We ran DFT-r2SCAN on the (100) surface of Hf2CN (space group I41/amd) and found that its surface energy per unit area is 1.79 J/m².
We ran DFT-r2SCAN on the (100) surface of InTaO4 (space group I41md) and found that its surface energy per unit area is 0.88 J/m².
We ran DFT-r2SCAN on the (10-11) facet of ordered In<sub>1.5</sub>Al<sub>0.5</sub>F<sub>3</sub> (space group R-3) (remark: perhaps lowered by a distortion) and found that its surface energy per unit area is 0.25 J/m².
We ran r2SCAN+rVV10 on the (01-12) surface of TlHg3Cd3SnAs3Se12 (space group R3) (remark: may be polar) and found that its surface energy per unit area is 0.50 J/m².